Simulation summary

| Compound | Space group | Case | Functional | Remark | Result |
|---|---|---|---|---|---|
| vanadium disilicide | P6₂22, #180 | C40 structure | r2SCAN | - | q_Bader(V), 10-fold Si-coordinated site 0.85 e; silicon (Si) Bader charge on the site next to 5 Si and 5 V -0.42 e |
| amorphous Si₄₄O₆₆ (SiOₓ, x = 1.5) | - | reaction Si-O + NH3 → Si-NH2 + H-O of one molecule with one Si-O bond, at one 1.63 Å bond picked as typical, with the attacked Si bonded to 4 O, and the leaving O to 2 Si at an angle of 156° to the bond | r2SCAN+rVV10 | not checked against measurements; the glass is a bond-switching model | energy of the molecular precursor state relative to the gas-phase molecule plus the empty glass -0.40 eV |
| scission of surface-bound CHCCHCHCO into surface-bound CHCHCCH and CO on Ir(100) | - | - | r2SCAN+rVV10//rev-vdW-DF2 | the same calculation in rev-vdW-DF2 missed its lab check | E_TS − E_IS, with the adsorbed reactant as initial state 0.30 eV |
| reaction Al(CH3)(Cp)* → Al(CH3)* + (Cp)* on Al-terminated D023-ZrAl3(110) | - | - | RPBE//rev-vdW-DF2 | this method puts whole depositions too far uphill | ΔE_r (each adsorbed species calculated separately) -0.41 eV |
| the gas-phase protolysis B(CH3)2(NH2) + NH3 → B(CH3)(NH2)2 + CH4 | - | - | CCSD(T)//ωB97X-D3(BJ) | - | 298 K reaction enthalpy -87.7 kJ mol⁻¹ |
| pre-reactive complex for gas-phase ligand exchange between SiHI₂CH₃ and Al(CH₃)₃ to form SiI₂(CH₃)₂ and AlH(CH₃)₂ | - | singlet | r2SCAN-D4//ωB97X-D3(BJ) | not checked against measurements | ΔH(298 K) relative to separated reactants -25.7 kJ mol⁻¹ |
| Si(100)-(2×1), with one H on each dimer atom | - | etch step (*Si)2(*SiH)SiF + HF(g) + H2O(g) → (*Si)(*SiH)SiF2 + *SiH + H2O(g) (HF breaking the Si-Si back bond, with H2O as the proton's relay; doped with As; As in place of a subsurface Si, two bonds from the site), 1.18 nm² cell | transition-state theory on r2SCAN+rVV10 | this method missed its lab check on barriers; a lower path may exist; a state is metallic, and so sensitive to the k-mesh; for very heavy doping, and the dopant's effect is uncertain by about 0.1 eV | log₁₀ of the surface reaction rate constant k (s⁻¹) from the adsorbed state at 25 °C -7.1; log₁₀ of the surface reaction rate constant k (s⁻¹) from the adsorbed state at 250 °C 1.2; log₁₀ of the surface reaction rate constant k (s⁻¹) from the adsorbed state at 600 °C 5.6 |
| a 6-layer stack of BN in Ab Ca Ab Bc Ab Bc stacking | - | sites lettered from the bottom, anions in capitals | r2SCAN+rVV10 | not checked against measurements | interlayer binding energy E_b per interface 21.72 meV Å⁻² |
| an extra Ca atom in amorphous Zr2Al2O7 | - | charge +2, mean over cells | r2SCAN | a learned potential made the glass | Bader charge of Ca at the transition state of migration 1.54 e; net spin moment at the migration saddle point 0.0 Bohr magnetons; d_NN(Ca) at the migration transition state 2.15 angstrom; strain energy of the glass at the transition state of migration 4.78 eV |
| Co(C₂H₃N₃)₂(H₂O)₄³⁺ (aq) | - | octahedral, singlet, ligand bound by 2 ring N, protonated at ring N ×2; ligand, in any protonation state: 1,2,4-triazole | B3LYP-D4/C-PCM with no outer waters | - | Co–N(ring) bond length 1.901 angstrom; min. Co–water bond length 1.918 angstrom; d_max(Co–OH2) 1.949 angstrom |
| *RhCl(CO)₂ → *Rh(CO)₂ + *Cl on Rh(111) predosed with aluminum to 11.9 atoms nm⁻² | - | 1.01 nm² cell | RPBE//rev-vdW-DF2 | the search may have missed a lower arrangement of the layer | E_TS − E(gas-phase reactant) -3.05 eV; ΔE_a,app (covered − clean), with gas-phase reference states -1.32 eV |
| tetragonal strontium titanate | I4/mcm, #140 | point defect Ir_Ti, charge 0, spin 1/2, about C1 symmetry, nucleus: O with 1 Ir at 1.96 Å, 1 Ti at 1.99 Å and 2 Sr at 2.67 Å, 1.96 Å from the atom with the most spin | PBEsol on HSE06 geometries | some of the distortion may be the host's own | isotropic ¹⁷O hyperfine constant A_iso -2.42 MHz; electron–nuclear dipolar coupling constant T for ¹⁷O (A∥ = A_iso + 2T) -13.9 MHz; electric quadrupole interaction constant eQV_zz/h of O-17 -4.73 MHz; Voronoi spin population of the atom 0.095 electrons |
| tetragonal P4mm PbZr₀.₅Ti₀.₅O₃(001) ferroelectric capacitor with V(001) electrodes under short-circuit boundary conditions | - | 16 cation planes thick, ending in (Zr,Ti)O2 below and PbO above, ordered alloy, bcc V strained to fit the film, single domain, polarized away from the top interface, planes counted from the interface that the polarization points away from | r2SCAN+rVV10 | not checked against measurements; the electrode is strained by up to 5.3%; an interface reacted | layer-resolved out-of-plane cation–anion polar shift (cation layer 13) 0.41 angstrom; layer-resolved out-of-plane cation–anion polar shift (cation layer 14) 0.29 angstrom; layer-resolved out-of-plane cation–anion polar shift (cation layer 15) 0.43 angstrom; layer-resolved out-of-plane cation–anion polar shift (cation layer 16) 0.14 angstrom |
| amorphous SiO2 with 4.1 OH per nm² | - | N atom (bonded to O and Si of the surface; accepting an H bond from O) of adsorbed atomic N, coverage 0.69 per nm² | r2SCAN ΔSCF on r2SCAN+rVV10 geometries | its lab check passed, but had no case like this; one small patch, and a learned potential made the glass; the surface is metastable, as it has a lower form; a bond of the surface opens; less sure, as electrons probably drifted into a level that the hole pulls down; about the mean of a spin-split line | N 1s binding energy (referenced to the vacuum level of the adsorbate-free surface, calibrated to one measured line) 405.67 eV |
| InGaZnO₄ quenched into the amorphous state at 3 K ps⁻¹ | - | O atom (bonded to 2 In and 1 Zn; to 3 In and 1 Zn without the defect; 3.40 Å from the defect) at interstitial H (charge +1; as a hydroxyl; nearest metals In at 2.6 Å, In at 2.6 Å, In at 2.6 Å, Zn at 2.7 Å and Zn at 3.0 Å) | r2SCAN | such values missed their lab check; a learned potential made the glass; the sign means little, as η is near 1 | C_Q(¹⁷O) -2.95 MHz; quadrupolar asymmetry 0.99 |
| amorphous In2O3 | - | O atom (bonded to 4 In; 3.92 Å from the defect) at interstitial H (charge -1; as a hydroxyl; nearest metals In at 2.6 Å, In at 2.7 Å, In at 2.7 Å, In at 2.9 Å and In at 3.5 Å) | HSE06 on r2SCAN geometries | such values missed their lab check; a learned potential made the glass; it may ionize in a larger cell; metals trap two of the electrons, and in HSE06 such forms are almost never as stable as charge +1; includes a lasting rearrangement of the glass | C_Q(¹⁷O) 3.15 MHz |
| adsorbate-free β-Ga₂O₃(010) | - | Cl atom (bonded to 2 Ga of the surface) of reacted BCl3 (split into BCl2 (on Ga and O) and Cl (on Ga)), coverage 0.73 per nm² | r2SCAN+rVV10 | the surface is metastable, as it has a lower form; other products may be lower | shortest Cl(adsorbate)–Ga(surface) bond length 2.26 angstrom; largest Cl(adsorbate)–Ga(surface) bond distance 2.48 angstrom; height h above the top non-H atom of the adsorbate-free slab 1.6 angstrom |
| third transition state in the aqueous cleavage of the Ge-Ge bond of Ge(GeH3)(OH)F-GeH3 (a cluster model of germanium) by F⁻ | - | 3 further explicit waters, etchant at 1 mol/L, associative path; at this point: H transfer | ωB97M-V/SMD//B3LYP-D4 | - | IAO atomic charge at the Ge centre 1.42 e; net atomic charge of the leaving Ge from IAO population analysis -0.12 e |
| monoclinic zirconia | P2₁/c, #14 | (Cl_O–Mg_Zr) defect complex, charge -2, spin 1/2, on the O site with 3 Zr at a mean 2.09 Å, about C1 symmetry, nucleus: Zr with 6 O at 2.12 to 2.29 Å and 1 Cl at 2.48 Å, with the most spin | HSE06 | not checked against measurements | ⁹¹Zr quadrupole coupling constant C_Q -17.4 MHz; η_EFG 0.39 |
| O GB diffusion in bcc Nb (along the Σ3(112)[11̄0] STGB) | - | - | RPBE | the same calculation in r2SCAN missed its lab check | E(substitutional O) − E(most stable O state there) 1.88 eV; relative energy of interstitial O, referenced to the most stable O state there 0.00 eV |
| non-crystalline In-Zn oxide of metal composition In:Zn = 1:5 | - | Zn atom (bonded to 4 O; 3.37 Å from the defect) at an O vacancy with one H 2.7 Å away (charge -1; as H on metal; the missing O was bonded to 4 Zn; the metals nearest to the vacant site are Zn at 1.6 Å, Zn at 1.7 Å, Zn at 1.7 Å, Zn at 2.8 Å and Zn at 3.1 Å) | LAK on r2SCAN geometries | such values missed their lab check; a learned potential made the glass; metals trap two of the electrons, and in HSE06 such forms are almost never as stable as charge +1 | nuclear quadrupole coupling constant C_Q of ⁶⁷Zn -17.7 MHz |
| Ge dangling bond back-bonded to three Ge atoms near the GeO₂/Ge(001) interface | - | 1.5 Å into the Ge from interface 2, total charge 0, reaction: Ge• + HF → Ge-F + H | RPBE + transition-state theory with a kT/h prefactor | one path at one site in one model; the released atom ends up bonded, not free; not checked against measurements | base-10 logarithm of the zero-point-corrected forward rate in s⁻¹ at 125 °C -2.4; base-10 logarithm of the zero-point-corrected forward rate in s⁻¹ at 400 °C 4.1; log10 k_−1 (k_−1 in s⁻¹, reverse step, ZPE-corrected) at 125 °C 10.3; log10 k_−1 (k_−1 in s⁻¹, reverse step, ZPE-corrected) at 400 °C 11.6 |
| SiO₂ layer on the (110) surface of silicon | - | Si atom (bonded to 3 Si at 2.35 to 2.41 Å; 2.1 Å from the defect's centre; 8.7 Å into the Si from the interface) at a Si vacancy (charge -1; spin moment 1 μB; 8.6 Å into the Si from the interface) in a stack | PBEsol ΔSCF on HSE06 geometries | atoms' shifts narrowly missed their lab check; one small model of the interface; the mean of any spin-split line; the frozen core made Si's shifts 12% too large in test molecules | Si 2p core-level shift (CLS) referenced to the same atom in the defect-free cell -0.83 eV |
| NiCl adsorbed on Ni-terminated δ-Ni2Si(100) (axes b < a < c) precovered with 11.5 H per nm² | - | 1.05 nm² cell | optB88-vdW//rev-vdW-DF2 | the same calculation in rev-vdW-DF2 missed its lab check on clean surfaces | E_form (ref. Ni(s), HCl(g), H₂(g)) -1.08 eV; ΔE_ads relative to the clean surface (positive = weaker adsorption) 0.25 eV |
| Ni(111) (clean surface) | - | ordered monolayer of the sulfonic acid C6H6O3S (R-SO3H → RSO3* + ½ H2, R = phenyl), 4.81 molecules per nm², 2 per cell | rev-vdW-DF2 | not checked against measurements | per-molecule reaction energy ΔE_r (from the uncoated surface and gaseous reactant, ΔE_r < 0 favorable) -1.31 eV; area-normalized reaction energy with respect to the uncoated substrate and the vapor (negative values favorable) -6.3 eV/nm²; bare-substrate work function 5.36 eV |
| gaseous Mo(OMe) | - | name: methoxomolybdenum | binary-encounter-Bethe (BEB) theory on G0W0 levels//ωB97X-D3(BJ) | not checked against measurements | total electron-impact ionization cross section at 8 eV 0.133 Å²; total electron-impact ionization cross section at 10 eV 0.989 Å²; total electron-impact ionization cross section at 12 eV 2.14 Å²; total electron-impact ionization cross section at 15 eV 3.74 Å²; total electron-impact ionization cross section at 20 eV 6.29 Å²; total electron-impact ionization cross section at 30 eV 9.38 Å² |
| Si dangling bond (backed by three N) with P in place of the Si near the interface of SiO2 on Si3N4 (model 2) | - | 2.3 Å into the amorphous Si3N4 from interface 1 | HSE06 | one site in one model | net spin polarization N↑ − N↓ in charge state 0 0.00 Bohr magnetons; closest-neighbor bond length of the P atom, to N, charge state 0 1.680 angstrom; intrinsic atomic orbital charge, P atom, q = 0 1.01 e |
| gas-phase ligand-exchange TS for WBr₅ + Al(CH₃)₃ → W(CH₃)Br₄ + Al(CH₃)₂Br | - | doublet path | ωB97X-V | - | abs(ν_imag) 56 cm^-1; Hirshfeld fragment charge (first reactant) 0.25 e; net spin population on the first reactant fragment 0.99 |
| (110) surface of CuCl | - | reaction Cu* + NH3(g) → Cu(NH3)* at a top Cu atom (originally bonded to 3 Cl), 1.60 nm² cell | r2SCAN+rVV10 | not checked against measurements; the whole slab distorted, so it may not be the real surface | ligand-uptake reaction energy -0.99 eV |
| non-crystalline In–Ga–Zn oxide with [In]:[Ga]:[Zn] = 2:1:3 | - | O atom (bonded to 1 In, 1 Ga and 1 Zn; 3.30 Å from the defect) at interstitial H (charge -1; as a hydroxyl; nearest metals Zn at 2.5 Å, Zn at 2.6 Å, Zn at 2.6 Å, Ga at 2.7 Å and In at 2.7 Å) | LAK on r2SCAN geometries | such values missed their lab check; a learned potential made the glass; it may ionize in a larger cell; metals trap two of the electrons, and in HSE06 such forms are almost never as stable as charge +1 | C_Q(¹⁷O) 4.32 MHz |
| hydrogen-covered (100) face of Si₀.₅Ge₀.₅ (2×1 phase, one H bound to each dimer atom) | - | band of the Si-H stretch of SiH bonded to Ge and two Si (mixed with the Si-H stretch of SiH bonded to two Ge and Si; Si-H stretch of SiH bonded to three Ge; one mode per cell), 1.2 nm² cell | PBEsol | not checked against measurements; one random arrangement of the alloy; rough, from few k-points | infrared band strength per cell, summed over the two in-plane axes 35 km/mol |
| La₂O₃(0001) (hexagonal, hydroxylated, 10.0 OH/nm²) | - | Cl atom (in Cl3Zr; bonded to Zr, and to La of the surface; accepting 2 H bonds from O; one of 2 alike) of the adsorbed product of the step O-H* + ZrCl4 → O-ZrCl3* + HCl, coverage 0.83 per nm² | HSE06 ΔSCF on r2SCAN+rVV10 geometries | not checked against measurements; one of several forms of this termination; the surface is metastable, as it has a lower form; the product may have lower forms; a little less sure, as it converged slowly | E_B(Cl 2p3/2) − E_B(Cl 2p3/2, Cl bonded to Zr in ZrCl₄ gas) -3.75 eV |